Calculated properties

r²SCAN molecular dynamics run on dimerized Si(100) (2×1) with a single Cl chemisorbed on every dimer atom, one impact of a neutral 25 eV H atom, incident along the normal, on a line that passes 1.91 Å from Si 1.2 Å below the top and 0.14 Å from Si 2.5 Å below the top, slab at 0 K, at the moment of the greatest force on the projectile (remark: the pseudopotentials make the closest collision's repulsion too low; one trajectory, not a mean) finished: total force on the impinging particle = 103.3 eV/Å, distance between the projectile and the nearest Si atom = 0.69 Å, depth z of the projectile (z = 0 at the topmost host atom, z > 0 below) = 1.80 Å, projectile kinetic energy E_k = 1.11 eV